Computed values

r²SCAN predicts that Ca₂PtPuO₆ in C2/m has a V/N of 14.1 Å³/atom.
r²SCAN gives Mg₃Pd₄Ga₄ in Immm a V/N of 16.7 Å³/atom.